oxygen-doped wurtzite AlN (6.25% of the anion sites) with 2.08% compensating cation vacancies, (0001) thin film biaxially strained by 0%, Al47N45O3 simulation cell | r²SCAN (remark: not checked against measurements) | v_L along c at constant D 10.97 km/s
Lu-doped wurtzite AlN with Lu on 8.33% of cation sites, (0001)-oriented film at 0% biaxial strain, single Al44Lu4N48 special quasirandom structure | LDA (remark: not checked against measurements) | v_L along c at constant D 9.21 km/s
wurtzite AlN with Be on 8.33% of the cation sites and O on 8.33% of the anion sites, stress-free, one quasi-random Al44Be4N44O4 cell | r²SCAN | v_L along c at constant D 11.19 km/s
Sc-doped wurtzite AlN with Sc on 8.33% of cation sites, (0001)-oriented film at 0% biaxial strain, single Al44Sc4N48 special quasirandom structure | GGA-PBEsol (remark: not checked against measurements) | v_L along c at constant D 10.14 km/s
La-doped wurtzite Al0.67Sc0.33N with La on 16.7% of cation sites, σ = 0, single SQS configuration, Al24Sc16La8N48 | r²SCAN | v_L along c at constant D 7.39 km/s
Y-doped wurtzite GaN with Y on 16.7% of cation sites, (0001)-oriented film at +2% biaxial strain, single Ga40Y8N48 special quasirandom structure | GGA-PBEsol (remark: not checked against measurements) | v_L along c at constant D 6.78 km/s
wurtzite-type GaN with beryllium substituted on 8.33% and germanium on 8.33% of the cation sites, σ = 0, single SQS configuration, Ga40Be4Ge4N48 | r2SCAN+rVV10 (remark: not checked against measurements) | v_L along c at constant D 8.22 km/s
wurtzite AlN with In on 25% of the cation sites, with the dopants filling adjacent basal planes in turn, stress-free, Al36In12N48 cell | r²SCAN | v_L along c at constant D 9.27 km/s